Calculated properties

According to HSE, CsCl-type LiPd (No. 221) (+2% isotropic strain within the (111) plane) has a density of states within about 0.2 eV of the Fermi level of 0.165 states/eV per atom, a mean Fermi velocity of 13.79 10⁵ m/s, an energy relative to the unstrained cell of 4.025 meV/atom and a mean in-plane stress, positive in tension of 2.567 GPa.
According to r²SCANh, Pb2Sn2HgS5 (No. 8) has a volume of 25.9 Å³ per atom.